Simulation summary

Crystal	System	Method	Remark	Log10 of the forward rate constant in s⁻¹ (200 °C)	Log10 of the forward rate constant in s⁻¹ (300 °C)	Log10 of the forward rate constant in s⁻¹ (400 °C)	Log10 of the reaction probability per collision from the gas (300 °C, if the layer doesn't block it)
reaction Mo(C6H6)(CO)3* → Mo(cyclo[CCHCHCHCHCH])(CO)3* + H* on Mo(110) precovered with 11.4 H per nm²	surface cell area 1.75 nm²	harmonic transition-state theory on optB88-vdW//rev-vdW-DF2	the same calculation in rev-vdW-DF2 missed its lab check on clean surfaces' barriers; the barrier may be too high, as the path starts above the reactants' lowest state; may be too fast, as any rise to the separated fragments isn't counted	-9.4	-5.2	-2.3	0.0